First-principles data

K4 Nb2 O7 in C2/m by r²SCAN → conduction-band effective mass along b 0.59 m0, m_e* at 11° from [101] 0.64 m0, m_e* at 12° from [10−1] 0.75 m0
Ag4 Mg2 Zn5 in Fmmm by r²SCAN → calculated E_g 0.00 eV
Pt3 Ta1 in P2_1/m by r²SCAN → real dielectric function ε_1(633 nm) 14, imaginary part of the dielectric function at 633 nm 23
Sb4 Se3 Te3 in Cm by GW (G0W0@HSE06) → calculated E_g 0.36 eV [observed: Sb2Se1.5Te1.5 (alloy): optical gap 0.09 eV (optical properties)]